Calculated properties

- tetragonal TiPt$_{8}$ (I4/mmm, No. 139), (101) top surface, current in that plane and perpendicular to [11-1], single crystal with fully diffuse surfaces: r2SCAN + a Boltzmann size-effect model (remark: not checked against measurements; its bulk resistivity comes from a calculation that missed its lab check) thin-film resistivity at 295 K (5 nm thick) 21.6 μΩ cm, thin-film resistivity at 295 K (10 nm thick) 17.2 μΩ cm, thin-film resistivity at 295 K (20 nm thick) 14.8 μΩ cm
- MgPd5P (P4/mmm), (101) top surface, current in that plane and perpendicular to [010], single crystal with fully diffuse surfaces: r2SCAN + a Boltzmann size-effect model (remark: not checked against measurements; its bulk resistivity comes from a calculation that missed its lab check) thin-film resistivity at 295 K (5 nm thick) 29.9 μΩ cm, thin-film resistivity at 295 K (10 nm thick) 20.1 μΩ cm, thin-film resistivity at 295 K (20 nm thick) 14.8 μΩ cm
- tetragonal CaPd$_{2}$P$_{2}$ (I4/mmm, No. 139), (101) top surface, current along [010], single crystal with fully diffuse surfaces: r2SCAN + a Boltzmann size-effect model (remark: not checked against measurements; its bulk resistivity comes from a calculation that missed its lab check) thin-film resistivity at 295 K (5 nm thick) 47.7 μΩ cm, thin-film resistivity at 295 K (10 nm thick) 38.9 μΩ cm, thin-film resistivity at 295 K (20 nm thick) 34.6 μΩ cm
- tetragonal CaZn$_{2}$Al$_{2}$ (I4/mmm, No. 139), (100) top surface, current in that plane and perpendicular to [010], single crystal with fully diffuse surfaces: r2SCAN + a Boltzmann size-effect model (remark: not checked against measurements; its bulk resistivity comes from a calculation that missed its lab check) thin-film resistivity at 295 K (5 nm thick) 17.6 μΩ cm, thin-film resistivity at 295 K (10 nm thick) 14.5 μΩ cm, thin-film resistivity at 295 K (20 nm thick) 12.6 μΩ cm
- CrB-type tungsten monoboride, (110) top surface, current in that plane and perpendicular to [001], single crystal with fully diffuse surfaces: r2SCAN + a Boltzmann size-effect model (remark: not checked against measurements; its bulk resistivity comes from a calculation that missed its lab check) thin-film resistivity at 295 K (5 nm thick) 20.3 μΩ cm, thin-film resistivity at 295 K (10 nm thick) 16.4 μΩ cm, thin-film resistivity at 295 K (20 nm thick) 14.5 μΩ cm
- rock-salt HfN (Fm-3m), (110) top surface, current along [1-10], single crystal with fully diffuse surfaces: r2SCAN + a Boltzmann size-effect model (remark: not checked against measurements; its bulk resistivity comes from a calculation that missed its lab check) thin-film resistivity at 295 K (5 nm thick) 23.3 μΩ cm, thin-film resistivity at 295 K (10 nm thick) 19.0 μΩ cm, thin-film resistivity at 295 K (20 nm thick) 17.0 μΩ cm
- D022 HfGa$_{3}$ (I4/mmm, No. 139), (111) top surface, current along [1-10], single crystal with fully diffuse surfaces: r2SCAN + a Boltzmann size-effect model (remark: not checked against measurements; its bulk resistivity comes from a calculation that missed its lab check) thin-film resistivity at 295 K (5 nm thick) 18.5 μΩ cm, thin-film resistivity at 295 K (10 nm thick) 14.9 μΩ cm, thin-film resistivity at 295 K (20 nm thick) 13.0 μΩ cm
- orthorhombic Ti$_{3}$B$_{4}$ (Immm, No. 71), averaged over orientations, single crystal with fully diffuse surfaces: RPBE + a Boltzmann size-effect model (remark: not checked against measurements; its bulk resistivity comes from a calculation that missed its lab check) thin-film resistivity at 295 K (5 nm thick) 32.3 μΩ cm, thin-film resistivity at 295 K (10 nm thick) 24.3 μΩ cm, thin-film resistivity at 295 K (20 nm thick) 19.9 μΩ cm, thin-film resistivity at 295 K (50 nm thick) 17.3 μΩ cm
- L12 VRh$_{3}$, (110) top surface, current in that plane and perpendicular to [001], single crystal with fully diffuse surfaces: r2SCAN + a Boltzmann size-effect model (remark: not checked against measurements; its bulk resistivity comes from a calculation that missed its lab check) thin-film resistivity at 295 K (5 nm thick) 17.5 μΩ cm, thin-film resistivity at 295 K (10 nm thick) 14.2 μΩ cm, thin-film resistivity at 295 K (20 nm thick) 12.3 μΩ cm
- CaF2-type PtGa$_{2}$, averaged over orientations, single crystal with fully diffuse surfaces: RPBE + a Boltzmann size-effect model (remark: not checked against measurements; its bulk resistivity comes from a calculation that missed its lab check) thin-film resistivity at 295 K (5 nm thick) 21.8 μΩ cm, thin-film resistivity at 295 K (10 nm thick) 17.7 μΩ cm, thin-film resistivity at 295 K (20 nm thick) 15.6 μΩ cm, thin-film resistivity at 295 K (50 nm thick) 14.4 μΩ cm
- YNi2Ge2 (I4/mmm), (001) top surface, current in that plane and perpendicular to [100], single crystal with fully diffuse surfaces: r2SCAN + a Boltzmann size-effect model (remark: not checked against measurements; its bulk resistivity comes from a calculation that missed its lab check) thin-film resistivity at 295 K (5 nm thick) 43.5 μΩ cm, thin-film resistivity at 295 K (10 nm thick) 36.8 μΩ cm, thin-film resistivity at 295 K (20 nm thick) 32.9 μΩ cm
- tetragonal yttrium dicarbide, averaged over orientations, single crystal with fully diffuse surfaces: r2SCAN + a Boltzmann size-effect model (remark: not checked against measurements; its bulk resistivity comes from a calculation that missed its lab check) thin-film resistivity at 295 K (5 nm thick) 25.6 μΩ cm, thin-film resistivity at 295 K (10 nm thick) 20.3 μΩ cm, thin-film resistivity at 295 K (20 nm thick) 17.5 μΩ cm, thin-film resistivity at 295 K (50 nm thick) 15.9 μΩ cm